Within DFT (PBEsol), the (100) Co1 Fe1 Mn1 surface (Fmm2, no. 42) (6.8-Å-thick slab) (remark: doubtful) is found to have a net magnetization of 2.13 μB/atom. In at the Sn position in ordered Sn₀.₅Si₁.₅GeC (P3m1, no. 156) (substitution level 1/4) was studied in DFT-LDA (remark: doubtful: it includes the strain energy of another functional's geometry), where its substitution energy equals -0.40 eV. Within DFT (r2SCAN), Zn substituting for Ag in NaAgSc2Te2Se2 (P4/mmm) (1 in 4) (remark: doubtful: it includes the strain energy of another functional's geometry) is found to have a substitution energy of -0.52 eV. Within DFT (PBE), the (112̄0) ordered Cd₀.₂Zn₀.₈Se surface (R3m, no. 160) (8.2-Å-thick slab) is found to have an E_vac − E_CBM of 4.05 eV. Within SevenNet-0 (machine-learned potential), the (11-20) surface of Hg2STe (R3m) (6.6 Å film) is found to have a surface formation energy of 0.09 J m-2. the (100) Nb1 O4 Ti1 surface (Cmmm, no. 65) (9.9-Å-thick slab) was studied in DFT (r2SCAN), where its WF equals 4.78 eV. Within PBE+D3, Al at the Si position (site 1 of 4) in ordered Sn₀.₂Si₀.₈C (P3m1, no. 156) (substitution level 1/16) is found to have a calculated maximum bandgap in the neighbourhood of the Fermi energy of 1.232 eV and a calculated energy separation between the highest filled and lowest empty states of 0.000 eV. ordered Ga₀.₅Sc₀.₅N (R3m, no. 160) was studied in DFT (PBE), where its calculated band gap equals 2.22 eV.